DFT results

Calculations on Fm-3m Au(100) deposited on Immm K2PtS2(011), fit 2 with r2SCAN+rVV10 (remark: this method failed a lab check: work of separation) yield a work of interfacial separation of 0.748 J/m^2.
With r2SCAN+rVV10 with HSE06 band edges, we obtain for a vertical PtSSe/Mo0.25W0.75S2 heterostructure of monolayers a CBM of PtSSe relative to Mo0.25W0.75S2 of -0.0170 eV.
Calculations on the β-Ga2O3/β-Al0.25In0.25Ga1.5O3 heterojunction, strained to β-Ga2O3 (−201) with a dielectric-dependent hybrid + spin-orbit coupling yield a CBM of β-Al0.25In0.25Ga1.5O3 relative to β-Ga2O3 of 0.0993 eV, a computed band gap of β-Ga2O3 of 5.05 eV and a computed band gap of β-Al0.25In0.25Ga1.5O3 of 5.05 eV.
Calculations on P-3m1 Sb2Te(0001) deposited on P-6m2 LiPd(0001) with r2SCAN+rVV10 yield a work of interfacial separation of 1.47 J/m^2, a d_min (film–substrate) of 2.58 angstrom and a work function difference (Sb2Te minus LiPd) of -1.18 eV.
With r2SCAN+rVV10 with HSE06 band edges, we obtain for a film of P-3m1 BaMg2As2(0001) on Pm-3m SrTiO3(100), fit 2 a VBM of BaMg2As2 relative to SrTiO3 of 2.80 eV and a CBM of BaMg2As2 relative to SrTiO3 of 1.04 eV.
With r2SCAN+rVV10, we obtain for P42/mnm MgF2(110) deposited on F-43m GaN(110) a work of interfacial separation of 0.572 J/m^2, a d_min (film–substrate) of 1.97 angstrom and an interface dipole Δ of 0.704 eV.
With r2SCAN+rVV10, we obtain for R-3m RbHoS2(10-14) on F-43m SiC(110) a work of interfacial separation of 1.28 J/m^2, a d_min (film–substrate) of 2.28 angstrom and an interface dipole Δ of -2.14 eV.
With r2SCAN+rVV10, we obtain for P42/mnm MoO2(001) deposited on P42/mnm IrO2(110) a work of interfacial separation of 1.78 J/m^2, a d_min (film–substrate) of 1.97 angstrom and a work function difference (MoO2 minus IrO2) of -1.04 eV.